| formula | symmetry | case | theory | result |
|---|---|---|---|---|
| tetragonal ZrNb<sub>2</sub>W | No. 123 | - | LDA | electronic DOS in a window of about ±0.2 eV centered on the Fermi energy 1.287 states/eV per atom; Fermi velocity averaged over the Fermi surface 4.215 10⁵ m/s |
| cubic CdSn | No. 221 | lattice parameters set to InSn values | vdW-DF3-opt2 | electronic DOS in a window of about ±0.2 eV centered on the Fermi energy 0.517 states/eV per atom; Fermi velocity averaged over the Fermi surface 11.48 10⁵ m/s |
| tetragonal SrAgIn<sub>2</sub>Sn | No. 107 | - | r2SCAN | electronic DOS in a window of about ±0.2 eV centered on the Fermi energy 0.209 states/eV per atom; Drude plasma energy ħω_p averaged over directions 4.076 eV; bare in-plane plasma frequency ω<sub>p</sub>,ab 4.776 eV; c-axis unscreened plasma energy 2.056 eV; product of resistivity and electron mean free path, averaged over directions 29.23 10⁻¹⁶ Ω m²; basal-plane ρλ 21.56 10⁻¹⁶ Ω m² |
| cubic Ta<sub>3</sub>Ru | No. 225 | - | r2SCAN | electronic DOS in a window of about ±0.2 eV centered on the Fermi energy 0.596 states/eV per atom; Fermi velocity averaged over the Fermi surface 5.180 10⁵ m/s; G<sub>VRH</sub> 84.64 GPa; Young's modulus E in the Hill approximation 227.1 GPa; single-crystal elastic constant C11 383.3 GPa; single-crystal elastic constant C12 166.1 GPa |
| tetragonal Hf<sub>4</sub>PtPd | No. 123 | -2.4% strain applied along the [001] axis | TM | electronic DOS in a window of about ±0.2 eV centered on the Fermi energy 0.507 states/eV per atom; E<sub>strain</sub> 3.567 meV/atom; axial stress under uniaxial loading (tensile positive) -2.627 GPa |
| tetragonal LaCuZnAl<sub>2</sub> | No. 119 | lattice parameters set to LaAuZnAl<sub>2</sub> values | r2SCAN+D4 | electronic DOS in a window of about ±0.2 eV centered on the Fermi energy 0.409 states/eV per atom |
| trigonal Y<sub>3</sub>PdAg<sub>2</sub> | No. 164 | - | PBEsol | electronic DOS in a window of about ±0.2 eV centered on the Fermi energy 0.666 states/eV per atom; G<sub>VRH</sub> 30.32 GPa; Young's modulus E in the Hill approximation 81.13 GPa; single-crystal elastic constant C11 125.5 GPa; single-crystal elastic constant C12 66.16 GPa; single-crystal elastic constant C13 58.87 GPa |
| trigonal ZrMoSe<sub>3</sub>Te | No. 156 | +4.5% shear, axes [1-100] and [0001] | MS2 | electronic DOS in a window of about ±0.2 eV centered on the Fermi energy 0.319 states/eV per atom |
| B11 TiAg | No. 129 | +2.4% strain applied along the [110] axis | HSE06 | electronic DOS in a window of about ±0.2 eV centered on the Fermi energy 0.308 states/eV per atom; Fermi velocity averaged over the Fermi surface 4.258 10⁵ m/s; E<sub>strain</sub> 1.636 meV/atom; axial stress under uniaxial loading (tensile positive) 1.764 GPa |
| tetragonal MnFeZn<sub>4</sub> | No. 123 | -0.8% strain applied along the [100] axis | r2SCAN | electronic DOS in a window of about ±0.2 eV centered on the Fermi energy 0.467 states/eV per atom; spin polarization around the Fermi energy -45.11 %; largest local magnetic moment (spin contribution) 3.862 Bohr magnetons; E<sub>strain</sub> 0.455 meV/atom; axial stress under uniaxial loading (tensile positive) -0.851 GPa |
| HfNb2Mo3 | Cmmm | on the lattice of TaNb2Mo3 | LDA | electronic DOS in a window of about ±0.2 eV centered on the Fermi energy 0.888 states/eV per atom |
| monoclinic MoTiSiGe<sub>3</sub> | No. 5 | - | SCAN | electronic DOS in a window of about ±0.2 eV centered on the Fermi energy 0.416 states/eV per atom |
| orthorhombic CaAg<sub>4</sub>P<sub>2</sub> | No. 65 | +0.8% (001) biaxial strain | PBEsol | electronic DOS in a window of about ±0.2 eV centered on the Fermi energy 0.250 states/eV per atom; E<sub>strain</sub> 0.979 meV/atom; average in-plane stress (tensile positive) 1.105 GPa |
| orthorhombic Co<sub>2</sub>N | No. 58 | - | r2SCAN+rVV10 | electronic DOS in a window of about ±0.2 eV centered on the Fermi energy 0.784 states/eV per atom |
| tetragonal NbRh<sub>2</sub>Al<sub>3</sub> | No. 123 | ε<sub>biax</sub> = +2% in the (001) plane, all other strains zero | r2SCAN | electronic DOS in a window of about ±0.2 eV centered on the Fermi energy 0.389 states/eV per atom; E<sub>strain</sub> 14.87 meV/atom; average in-plane stress (tensile positive) 7.884 GPa |
| orthorhombic Mo<sub>2</sub>RhCu | No. 47 | lattice parameters set to Mo<sub>2</sub>RhPt values | LDA | electronic DOS in a window of about ±0.2 eV centered on the Fermi energy 0.710 states/eV per atom; Fermi velocity averaged over the Fermi surface 4.346 10⁵ m/s |